crystal & symmetry & system & method & remark & result & experiment \\
\hline
La4Ir3Sn & No. 25 & at 3 gigapascals & r2SCAN & - & calculated bandgap energy 0.00 eV & - \\
SrRhAs & No. 198 & - & WC & - & D(E) averaged from about 0.4 eV below to about 0.4 eV above EF 0.336 states/eV per atom & - \\
ordered W0.5Mo0.5IrNi2 & No. 38 & - & PET-OMat-S (machine-learned potential) & - & formation energy from the elements -0.16 eV/atom & - \\
Fe5Pb2Ge & No. 139 & - & PBEsol+DMFT & - & calculated bandgap energy 0.00 eV & - \\
Mn4CoNi15 & No. 123 & - & MACE-MPA-0 (machine-learned potential) & without LO-TO splitting & highest phonon wavenumber at q = 0 (without LO–TO splitting) 265 cm⁻¹ & - \\
LaCuGe & No. 187 & under biaxial strain of -0.75% in the (0001) plane & MACE-MPA-0 (machine-learned potential) & - & total energy per atom referenced to zero strain 0.932 meV/atom; average in-plane stress (tensile positive) -0.886 GPa & - \\
ordered NaZnSb0.5As0.5 & No. 115 & - & r2SCAN & doubtful: the gap is so narrow that the bands may be inverted & effective mass of electrons 0.03 m_e & - \\
tetragonal WO3 & P4/ncc & -0.75% uniaxial strain along [001] & TPSSh & - & calculated lowest direct bandgap 1.769 eV; median energy of optical excitations 5.319 eV & unstrained WO3 (P21/c): smallest direct gap 3.5 eV (direct optical gap, photoelectrochemical) \\